With r2SCAN+rVV10, we obtain for PdTeSe [P3m1, trigonal] a magnetic moment per atom of 0.0 μ_B/atom. Calculations on GdReC2 [P63/mmc] with DFT (r2SCAN) yield a density ρ of 12.43 g cm⁻³, an energy relative to competing phases of 205 meV/atom, an E$_{coh}$ per atom of 6.80 eV atom⁻¹ and a density of states at the Fermi level of 0.12 per eV per atom. With r2SCAN+rVV10, we obtain for Lu2TaC2 [R-3m] an enthalpy of formation of -0.7 eV atom⁻¹. Calculations on RbFe$_{2}$F$_{6}$ [Imma, orthorhombic] with r2SCAN+rVV10 yield an enthalpy of formation of -2.7 eV atom⁻¹. With DFT (r2SCAN), we obtain for TlCuSe [P4/nmm, tetragonal] a calculated minimum direct band gap of 0.96 eV. With r2SCAN+U, we obtain for Rb$_{3}$NiO$_{2}$(O$_{2}$)$_{2}$ [C2, monoclinic] a magnetic moment per atom of 0.3 μ_B/atom. With DFT (r2SCAN), we obtain for MnAg$_{7}$O$_{2}$ [C2/m, monoclinic] a V/N of 15 Å^3/atom. Calculations on CaThF$_{4}$ [P4/mmm, tetragonal] with DFT (r2SCAN) yield a magnetic moment per atom of 0.0 μ_B/atom. With r2SCAN+U, we obtain for CoGeO$_{3}$ [Fdd2, orthorhombic] an enthalpy of formation of -1.6 eV atom⁻¹. With DFT (r2SCAN), we obtain for CsRh$_{4}$Zn$_{2}$As$_{2}$ [P4/mmm, tetragonal] an enthalpy of formation of -0.5 eV atom⁻¹. Calculations on MoAl3 [C2/m] with DFT (r2SCAN) yield an enthalpy of formation of -0.4 eV atom⁻¹. With DFT (r2SCAN), we obtain for H$_{3}$AsO$_{4}$ [P2$_{1}$, monoclinic] a density ρ of 2.80 g cm⁻³, an energy relative to competing phases of 49 meV/atom and an E$_{coh}$ per atom of 3.74 eV atom⁻¹. Calculations on HoLuS3 [R32] with DFT (r2SCAN) yield a density ρ of 5.95 g cm⁻³ and an energy relative to competing phases of 17 meV/atom. Calculations on Ti$_{2}$OF$_{4}$ [Immm, orthorhombic] with DFT (r2SCAN) yield an enthalpy of formation of -3.5 eV atom⁻¹. Calculations on 3R-WSe$_{2}$ with r2SCAN+rVV10 yield a magnetic moment per atom of 0.0 μ_B/atom. With DFT (r2SCAN), we obtain for Th(AsO$_{4}$)Cl [C2/m, monoclinic] a calculated electronic band gap of 4.5 eV.